Task: estimate the r²SCAN result for the 13 O atoms (those within 4 Å of the defect) at an O vacancy holding one H (charge -1; as H on metal; the missing O was bonded to 3 In and 1 Zn; nearest metals In at 2.1 Å, Zn at 2.3 Å, In at 2.5 Å, In at 2.8 Å and Ga at 3.0 Å) in glassy InGaZnO4 (remark: not checked against measurements; a learned potential made the glass; it may ionize in a larger cell; metals trap two of the electrons, and in HSE06 such forms are almost never as stable as charge +1; includes a lasting rearrangement of the glass; without the cell's charged background, about 0.2 eV higher per unit of positive charge).
Answer: mean O 1s ΔBE (initial state, same atoms, defective minus defect-free) 0.06 eV

Task: estimate the harmonic transition-state theory on r2SCAN+rVV10//rev-vdW-DF2 result for OH(ads) → H(ads) + O(ads) on Ru(0001) with 11.8 O atoms per nm² preadsorbed (surface cell area 1.02 nm²) (remark: the same calculation in rev-vdW-DF2 missed its lab check on clean surfaces' barriers; the layer rearranges into a higher form than its reference, and a lower one may exist).
Answer: log10(kf/s⁻¹) at 200 °C -1.5, log10(kf/s⁻¹) at 300 °C 1.0, log10(kf/s⁻¹) at 400 °C 2.8 and log10(k_rev/s⁻¹) at 300 °C, per site at unit coverages 3.2

Q: What does r²SCAN give for an In atom (bonded to 5 O; 2.94 Å from the defect) at an O vacancy (charge +2; the missing O was bonded to 3 In; nearest metals In at 2.5 Å, In at 2.7 Å, In at 2.8 Å, In at 2.9 Å and In at 3.6 Å) in glassy In2O3 (remark: not checked against measurements; a learned potential made the glass; without the cell's charged background, about 0.2 eV higher per unit of positive charge; with the core hole its sign may differ)?
A: The In 1s binding energy shift in the initial-state approximation, relative to the In mean in the pristine film is -0.02 eV and the In 1s binding energy shift in the initial-state approximation, relative to the same atom without the defect is -0.09 eV.

Task: estimate the r2SCAN+rVV10 result for the reaction O-[C4H12NSi]* + MoOCl4 → O-MoCl4(O[C4H12NSi])* at a full inhibitor layer of bis(dimethylamino)dimethylsilane (bound by SiMe2(NMe2)2 + H* → SiC4H12N* + C2H7N; 2.1 per nm²), less one molecule per cell, on amorphous SiO2 with 4.1 OH per nm² (1.45 nm² cell) (remark: not checked against measurements; one patch of a glass that a learned potential made; the reference layer relaxed to a lower form; the slab has a lower form).
Answer: saddle-point energy relative to the isolated reactants 1.52 eV and ΔE_rxn (separated reactants → adsorbed products) 0.12 eV

Task: estimate the RPBE-D3//r2SCAN+rVV10 result for Hf(NMe2)4 adsorbed on hydroxylated monoclinic HfO2(-111), with 2.3 terminal OH and 2.3 bridging OH per nm² (adsorbed as the whole molecule, 0.76 per square nanometre) (remark: not checked against measurements; at best metastable, as a reacted form is lower in r2SCAN+rVV10).
Answer: E_ads (negative for stable adsorption) -2.38 eV

Task: estimate the transition-state theory on HSE06-D3(BJ)//r2SCAN+rVV10 with a ωB97M-V cluster correction result for the reaction Si2H6(g) → SiH3* + SiH3* (dissociative adsorption) at the two atoms of one dimer (bare Si and bare Si) on otherwise Br-covered Si(001) with a (2×1) reconstruction (2.36 nm² surface cell) (remark: r2SCAN+rVV10 missed its lab check on barriers).
Answer: log10 r (r in s⁻¹ per free site), from the gas phase at 1 Torr and 400 °C -0.3, log10 r (r in s⁻¹ per free site), from the gas phase at 1 Torr and 600 °C 0.1, log10 r (r in s⁻¹ per free site), from the gas phase at 1 Torr and 800 °C 0.3, log10 r (r in s⁻¹ per free site), from the gas phase at 1 Torr and 1000 °C 0.5, log10(k/s⁻¹) from the adsorbed state at 400 °C 5.9 and log10(k/s⁻¹) from the adsorbed state at 600 °C 7.3